{"compound": "Ti2Cu2InGa", "space_group": "P-6m2", "system": "on the lattice of Ti2Pd2InGa", "method": "DFT-PBEsol", "phonon-limited resistivity at 300 K [μΩ cm]": 44.4}